Simulation summary

Crystal & System & Theory & Remark & Result \\
\hline
alpha-Al$_2$O$_3$ & Ca–Cu defect pair (Ca$_{Al}$–Cu$_{i}$), most favourable atomic arrangement for each defect charge & r2SCAN & not checked against measurements & relaxation volume ΔV$_{rel}$ of the +1 charge state, Fermi energy at the valence band edge 23.6 Å³; ΔV$_{rel}$ (q = +1, E$_F$ = E$_C$) 31.6 Å³ \\
m-HfO$_2$ & Ti–Li defect pair (Ti$_{Hf}$–Li$_{i}$), most favourable atomic arrangement for each defect charge & DD-r²SCAN & not checked against measurements & relaxation volume ΔV$_{rel}$ of the +1 charge state, Fermi energy at the valence band edge -2.2 Å³; ΔV$_{rel}$ (q = +1, E$_F$ = E$_C$) -0.9 Å³; change in formation energy per unit tensile biaxial strain in the (001) plane for charge state +1 with the Fermi level at the valence band maximum 99 meV/%; linear coefficient of E$_f$(ε) for uniaxial stress in the [100] direction, ε > 0 in tension, charge state +1, ε$_F$ at the VBM 37 meV/% \\